DFT results

crystal & system & method & remark & electronic reaction energy [eV] & reaction free energy with each gas at 1 bar (200 °C) [eV] & reaction free energy with each gas at 1 bar (300 °C) [eV] & reaction free energy with each gas at 1 bar (400 °C) [eV] \\
\hline
reaction Ti(CH3)2Cp2(g) + 2 SiH3CH3(g) → TiSi2(s) + 2 CpH(g) + 4 CH4(g) & - & RPBE//rev-vdW-DF2 & this method missed its lab check, putting depositions too far uphill & -2.54 & -4.05 & -4.42 & -4.77 \\
reaction MoH2Cp2(g) + 4 SiHCl3(g) → MoSi2(s) + 2 SiCl4(g) + 5 C2H2(g) + H2(g) + 4 HCl(g) & - & RPBE//rev-vdW-DF2 & this method missed its lab check, putting depositions too far uphill & 11.23 & 5.76 & 4.73 & 3.70 \\
reaction Ni(iPr-dad)2(g) + 10 CH3CH2OH(g) → Ni(s) + 10 CH2CHOH(g) + 4 HCN(g) + 12 CH4(g) & iPr-dad: 1,4-diisopropyl-1,4-diazabutadiene & r²SCAN+rVV10//rev-vdW-DF2 & this method missed its lab check, putting depositions too far uphill & 10.80 & -1.80 & -4.07 & -6.33 \\